{"compound": "bare Ru(0001)", "system": "surface Ru atom (bonded to 9 Ru, and to N and Mo of the adsorbate; 0.2 Å above the adsorbate-free surface's top heavy atom; one of 3 alike) beside intact adsorbed Mo(NMe2)4, coverage 0.99 per nm²", "method": "r2SCAN on r2SCAN+rVV10 geometries", "Q_Bader of Ru (ground state) [e]": 0.04, "Bader charge of Ru with the core hole (hole charge included) [e]": -0.24, "highest minus lowest initial-state Ru 3d5/2 core-level shift (CLS) among like atoms [eV]": 0.06}